DFT results

DFT-LDA predicts that Co5Ni3Ag2 (P3m1, No. 156) has a density of states within about 0.4 eV of the Fermi level of 1.059 states/eV per atom, a spin polarisation near the Fermi level of -66.29 % and a largest spin moment on one atom of 1.786 μB.
HSE06 hybrid DFT predicts that RuCo4Cu9 (P-6m2) has a density of states within about 0.4 eV of the Fermi level of 0.377 states/eV per atom, a spin polarisation near the Fermi level of -29.95 % and a largest spin moment on one atom of 2.145 μB.
BEEF-vdW gives an indium atom occupying a silicon lattice site in Nb4SiC2 (Cmcm, No. 63) (1 in 6) a density of states within about 0.4 eV of the Fermi level of 0.426 states/eV per atom.
r2SCAN+rVV10 predicts that Zn substituting for Co in TaCo2Al (Fm-3m) (1 in 16) (remark: doubtful: the average over energy may be far from the value at the Fermi level itself, and can even change the other way) has a density of states within about 0.4 eV of the Fermi level of 0.227 states/eV per atom and a spin polarisation near the Fermi level of 59.04 %.